Computed values

* wurtzite aluminum nitride (P6_3mc), Sc dopant on an Al site adjacent to a Zr dopant on an Al site, charge -1, spin 1, about Cs symmetry, nucleus: N with 2 Al at 1.80 Å, 1 Zr at 2.09 Å and 1 Sc at 2.12 Å, 2.09 Å from the atom with the most spin: HSE06 hybrid DFT isotropic ¹⁴N hyperfine coupling a -2.54 MHz, axial ¹⁴N hyperfine coupling b (A∥ = a + 2b) -0.83 MHz, net spin on the atom (in its Voronoi cell) 0.085 electrons, net s spin on the atom (in its PAW sphere) -0.002 electrons, net p spin on the atom (in its PAW sphere) 0.001 electrons
* wurtzite gallium nitride, Pd dopant on a Ga site, charge 0, spin 3/2, about C3v symmetry, nucleus: N with 3 Ga at 1.93 to 1.94 Å and 1 Pd at 2.09 Å, 2.09 Å from the atom with the most spin, mean of 4 alike: DD-PBE0 on HSE06 geometries isotropic ¹⁴N hyperfine coupling a 10.7 MHz, axial ¹⁴N hyperfine coupling b (A∥ = a + 2b) 4.18 MHz, quadrupole coupling eQVzz/h of ¹⁴N 0.94 MHz, net spin on the atom (in its Voronoi cell) 0.327 electrons
* BN (F-43m), Ni on B's site, charge -1, spin 1, about Cs symmetry, nucleus: N with 3 B at 1.50 to 1.51 Å and 1 Ni at 1.82 Å, 1.82 Å from the atom with the most spin, mean of 2 alike: DD-PBE0 on HSE06 geometries isotropic ¹⁴N hyperfine coupling a 5.72 MHz, axial ¹⁴N hyperfine coupling b (A∥ = a + 2b) 3.29 MHz, quadrupole coupling eQVzz/h of ¹⁴N -1.60 MHz, net spin on the atom (in its Voronoi cell) 0.101 electrons